dissociative ionization of gas-phase TaO2I by electron impact to give TaOI⁺ + O + 2e⁻ by r2SCAN-D4//ωB97X-D3(BJ) (remark: not checked against measurements) → thermochemical onset at 0 K 14.76 eV
N on O's site in amorphous Ga2O3, at an O site originally bonded to Ga at 1.86 Å, Ga at 1.89 Å, Ga at 1.96 Å by DFT-r2SCAN (remark: a learned potential made the glass; not checked against measurements, and a related check on crystals missed; one site in one model) → energy of reaction of ½N2 with the oxygen vacancy of charge 0 to give a filled site of charge -1 (Fermi level at the bottom of the conduction band, negative if energetically favourable) -1.18 eV, energy of reaction of ½N2 with the oxygen vacancy of charge +2 to give a filled site of charge -1 (Fermi level at the bottom of the conduction band, negative if energetically favourable) -1.88 eV
the reaction CH3CH2OH* + F* → CH3CH2O* + HF* on W(110) by harmonic transition-state theory on rev-vdW-DF2 (remark: this method missed its lab check on barriers; a lower minimum lies just before the saddle) → log10 of the forward reaction rate per site in s⁻¹ at unit coverages and 200 °C 9.9, log10 of the forward reaction rate per site in s⁻¹ at unit coverages and 300 °C 10.4, log10 of the forward reaction rate per site in s⁻¹ at unit coverages and 400 °C 10.8
CH-covered Si-terminated NiSi2(111), lateral cell area: 1.15 nm² by r2SCAN+rVV10//rev-vdW-DF2 (remark: not checked against measurements) → adsorbate formation energy averaged over the layer, 0.9 nm⁻², with chemical potentials set by CH4(g) and H2(g) 2.12 eV